Computed values

compound  space group  case  method  isotropic ¹³C hyperfine coupling a [MHz]  axial ¹³C hyperfine coupling b (A∥ = a + 2b) [MHz]  net spin on the atom (in its Voronoi cell) [electrons]  net s spin on the atom (in its PAW sphere) [electrons]  net p spin on the atom (in its PAW sphere) [electrons]
C  Fd-3m  vanadium (V, which isn't a vacancy) on C's site, charge 0, spin 1/2, about D2d symmetry, nucleus: C with 4 C at 1.50 to 1.56 Å, 2.58 Å from the atom with the most spin, mean of 8 alike  HSE  22.4  1.84  0.012  0.003  0.007